(100) KLiAgSbSe2S2 surface (C2); r²SCAN+rVV10; surface energy: 0.3 J/m2
Zn3BeAlAsS4 (C2); DFT-r2SCAN; bulk modulus B: 78 GPa